Computed values

pyridine adsorbed on TiN(111), with a full layer of O in the places of the next N, coverage 1.08 per nm², intact / r²SCAN+rVV10 (remark: an idealized termination; a bond of the surface opens) / shortest bond from adsorbate N to surface Ti 2.08 Å / largest change in C-N bond length on adsorption 0.013 Å